DFT results

| compound | symmetry | theory | theoretical VBM–CBM gap [eV] |
|---|---|---|---|
| LiS$_2$Si | P2/m | DD-r2SCANH | 3.53 |